## elemental silicon-I, (C$_{Si}$–N$_{i}$) defect complex, charge 0, spin 1/2, about C1 symmetry, nucleus: Si with 4 Si at 2.32 to 2.41 Å, 2.37 Å from the atom with the most spin
HSE06 hybrid DFT results
net spin on the atom (in its Voronoi cell): 0.044 electrons
net s spin on the atom (in its PAW sphere): 0.005 electrons
net p spin on the atom (in its PAW sphere): 0.007 electrons
net d spin on the atom (in its PAW sphere): 0.004 electrons